Simulation summary

At the LDA+SOC level, ScYPt2 in P4/mmm shows a DOS within ~0.2 eV of EF of 0.645 states/eV per atom and a mean carrier speed at the Fermi energy of 5.632 10⁵ m/s.
At the PET-OMat-S (machine-learned potential) level, monoclinic Y2Sc2Se3S in Pm, no. 6 (biaxial ε∥ = -3%, (001) plane) shows a minimum optical phonon frequency ω_min at the Γ point (imaginary modes negative) of 97.22 cm^-1.
At the BEEF-vdW level, tetragonal CaCo2Si2 in I4/mmm, no. 139 (uniaxial strain ∥ [110]: +1%) shows a DOS within ~0.2 eV of EF of 0.470 states/eV per atom, an E(ε) − E(0) of 0.994 meV per atom and a uniaxial stress (+ tensile, − compressive) of 2.122 GPa.
According to r2SCAN, rhombohedral CdGa4Sb4Te in R3m, no. 160 (remark: without LO-TO splitting) has a top zone-centre optical mode of 221 cm^-1.
At the r²SCAN+rVV10 level, tetragonal Ta3Al2 in P4/mbm, no. 127 shows a formation energy of -0.3 eV atom⁻¹.
According to LDA, trigonal K2PbSnP2 in P3m1, no. 156 has a volume per atom of 28 Å3/atom.
According to rev-vdW-DF2, monoclinic Ti2MoC in C2/m, no. 12 has a volume per atom of 13 Å3/atom.
At the PBEsol level, V2Ni3 in I4/mmm (on the lattice of V2Pd3) shows a DOS within ~0.2 eV of EF of 1.287 states/eV per atom.
At the r²SCAN+D3(BJ)-ATM level, tetragonal Cs2RbTlCl4 in I4/mmm, no. 139 shows an electron effective mass m* of 0.74 m_e.
At the MACE-MPA-0 (machine-learned potential) level, CaAg2As2 in P-3m1 (remark: doubtful: it relaxed to a cell whose proportions differ from the given one's by over 8%; without LO-TO splitting) shows a top zone-centre optical mode of 157 cm^-1.
According to HSE06, trigonal GaB3As3Bi in P3m1, no. 156 has a ΘD (elastic) of 456.4 K.
At the optPBE-vdW level, A15 V3Pd shows a DOS within ~0.2 eV of EF of 1.666 states/eV per atom.